formula  symmetry  case  theory  remark  defect formation enthalpy ΔH<sub>f</sub> [eV]
HfPt9Zn2  P4/mmm  neutral Pt vacancy (site 4 of 4), 24-atom cell, from the pure elements  HSE06  doubtful: it includes the strain energy of another functional's geometry  1.90
Rb2NaRuF6  Fm-3m  neutral F interstitial, 30-atom cell, from the pure elements  PBEsol  -  -1.31
Ag<sub>3</sub>Au<sub>2</sub>  #12  neutral silver vacancy (site 2 of 2), supercell of 30 atoms, under silver-rich conditions  r²SCAN  -  0.81
BiAlSr<sub>2</sub>O<sub>6</sub>  #14  neutral oxygen vacancy (site 2 of 3), 40-atom simulation cell, with respect to the elemental phases  HSE06  -  1.83
CsVN2  Fd-3m  neutral V vacancy, 32-atom cell, from the pure elements  PBEsol  doubtful  11.53
Pd<sub>9</sub>Y<sub>2</sub>La  #123  neutral palladium self-interstitial, 24-atom simulation cell, with respect to the elemental phases  PET-OMAD-S (machine-learned potential)  -  2.05
In<sub>2</sub>KCsI<sub>4</sub>  #10  neutral indium vacancy (site 1 of 2), 32-atom simulation cell, with respect to the elemental phases  PBEsol  -  0.78
Ni<sub>2</sub>MoSi<sub>2</sub>  #127  neutral nickel antisite on the molybdenum site, 30-atom simulation cell, with respect to the elemental phases  r2SCAN+rVV10  -  0.63
Pd7SnSb2  I4/mmm  neutral Pd vacancy (10-fold site), 30-atom cell, from the pure elements  r²SCAN  -  1.18
Ba<sub>2</sub>CN<sub>2</sub>Br<sub>2</sub>  #12  neutral bromine self-interstitial, 28-atom simulation cell, with respect to the elemental phases  SevenNet-0+D3(BJ) (machine-learned potential)  -  -0.78
Zr<sub>2</sub>Hf<sub>2</sub>S<sub>3</sub>Se<sub>5</sub>  #1  neutral sulfur vacancy (site 2 of 3), 48-atom simulation cell, with respect to the elemental phases  r2SCAN+D3(BJ)  -  3.97
AgMg<sub>2</sub>BaGe  #107  neutral germanium vacancy, 25-atom simulation cell, with respect to the elemental phases  vdW-DF3-opt2  doubtful: it includes the strain energy of another functional's geometry  1.82
Cu<sub>3</sub>La<sub>2</sub>Si  #194  neutral copper vacancy, 36-atom simulation cell, with respect to the elemental phases  SOGGA  doubtful: it includes the strain energy of another functional's geometry  0.97
Zn<sub>6</sub>Au<sub>4</sub>Sr  #187  neutral zinc vacancy (11-fold site), 33-atom simulation cell, with respect to the elemental phases  r²SCAN  -  0.78
AlGa<sub>3</sub>N<sub>2</sub>As<sub>2</sub>  #6  neutral aluminum antisite on the arsenic site (next to 4 Ga), 32-atom simulation cell, with respect to the elemental phases  PBEsol  -  -0.57
TiTa2Mo5  I4/mmm  neutral Ta vacancy, 32-atom cell, from the pure elements  HSE06  doubtful: it includes the strain energy of another functional's geometry  4.86
Ni<sub>3</sub>CuSr<sub>2</sub>P<sub>4</sub>  #115  neutral nickel antisite on the phosphorus site (site 2 of 3), 30-atom simulation cell, with respect to the elemental phases  BEEF-vdW  doubtful: it includes the strain energy of another functional's geometry  1.05
AlSCl  #11  neutral chlorine vacancy, 48-atom simulation cell, with respect to the elemental phases  PET-OMat-S+D3(BJ) (machine-learned potential)  -  3.80
TiSn3S4Te4  C2/m  neutral Te vacancy (next to 2 Sn, 1 Te and 1 Ti), 36-atom cell, from the pure elements  LDA  doubtful: it includes the strain energy of another functional's geometry  0.62
PdPtSb2  P-3m1  neutral Pd-on-Sb antisite, 36-atom cell, from the pure elements  WC  doubtful: it includes the strain energy of another functional's geometry  0.99
SnSi<sub>2</sub>Ge<sub>3</sub>  #186  neutral silicon antisite on the germanium site (next to 3 Si and 1 Sn), 36-atom simulation cell, with respect to the elemental phases  TPSS  doubtful: it includes the strain energy of another functional's geometry  0.06
PdTi<sub>4</sub>S<sub>8</sub>  #119  neutral sulfur vacancy (3-fold site), 26-atom simulation cell, with respect to the elemental phases  HSE06  doubtful: it includes the strain energy of another functional's geometry  2.09
Al<sub>2</sub>C  #194  neutral carbon vacancy, supercell of 54 atoms, under carbon-rich conditions  SCAN+rVV10  doubtful: it includes the strain energy of another functional's geometry  2.39
HfFeB4  Cmmm  neutral Fe-on-B antisite (site 1 of 3), 24-atom cell, from the pure elements  r²SCAN  -  3.77